Computed values

At the rev-vdW-DF2 level, a layer of atomic nitrogen on the (111) surface of molybdenum (5.8 N atoms/nm²) (remark: this method missed its lab check on pure metals) shows a mean adsorption energy per N atom, N taken from gaseous NH3 minus 3/2 H2, negative if exothermic of -0.80 eV.